Simulation summary

α-cristobalite SiO2(101) with 4.9 single silanols per nm², band of the O-C stretch of CH3 bonded to O (mixed with the Hf-O stretch of O bonded to C and Hf; the higher in wavenumber of 2 such; one mode per cell) at the reacting site after the step O-Hf(OMe)3* + H2O → O-Hf(OH)(OMe)2* + MeOH (earlier: Hf(OMe)4 monomer binds at O-H and loses OMe as MeOH), 1.6 nm² cell / PBEsol (remark: not checked against measurements; the product may have lower forms) / IR intensity per cell from the dynamic dipole normal to the surface: 180 km/mol